First-principles data

Calculations on GaHgSeCl (P3m1, No. 156) with r2SCAN+rVV10 yield a field gradient Vzz (Hg) of 1.91 ×10²¹ V/m², a field gradient's asymmetry (Hg) of 0.00, a quadrupole coupling size (Hg) of 17.9 MHz and a highest NQR line (Hg) of 8.93 MHz. Calculations on ZnIr2Mg2 (Immm, No. 71) with DFT (r2SCAN) yield a field gradient Vzz (Ir) of -28.5 ×10²¹ V/m² and a field gradient's asymmetry (Ir) of 0.61. With r2SCAN+rVV10, we obtain for Pb2AuI7 (P-1) a field gradient Vzz (Au) of 3.98 ×10²¹ V/m², a field gradient's asymmetry (Au) of 0.50, a quadrupole coupling size (Au) of 52.6 MHz and a highest NQR line (Au) of 27.4 MHz. Calculations on Sc2PtAl (Pmm2) with DFT (r2SCAN) yield a field gradient Vzz (Pt) of 19.4 ×10²¹ V/m² and a field gradient's asymmetry (Pt) of 0.48.